Q: What does r2SCAN meta-GGA give for cubic tantalum antimonide Ta3Sb in Pm-3n?
A: The formation energy is -0.16 eV/atom.